DFT results

At the DFT-r2SCAN level, Se4TeZn5 (Imm2) shows a mean electronic relative permittivity of 6.748 and a long-wavelength refractive index (mean over directions) of 2.598.

According to DFT-PBEsol, Cu2CdSiSe4 (Pmn21) (+2% uniaxial strain along [100]) has an energy relative to the unstrained cell of 1.885 meV/atom and a uniaxial stress, positive in tension of 1.385 GPa.